Simulation summary

crystal	method	remark	adsorption energy relative to the free atom (negative = bound) [eV]
one Cu adatom on Cu(100) with substitutional Zr at x = 0.25 in the first atomic layer	r²SCAN+rVV10	this method missed its lab check on metal adatoms; the adatom is metastable, as it's lower once it enters or rearranges the surface; the adatom is partly embedded, or the surface buckles under it; the added element's arrangement is assumed	-3.991